DFT results

r2SCAN on r2SCAN+rVV10 geometries predicts that an O atom (bonded to C and Mo) of intact adsorbed Mo(CO)6 on p(2×2)-O/Ir(111) (0.25 ML, fcc hollow) (surface coverage 0.98 nm⁻²) (remark: partly dissociated, with a bond stretched by over 18%; at best metastable, as a reacted form is lower; a bond of the surface opens) has a Bader charge of O (ground state) of -1.20 e, a Bader charge of O (with the core hole, counting its charge) of -0.75 e and an adsorbate's gain of Bader electrons with the core hole (which overstates the charge transfer) of 0.98.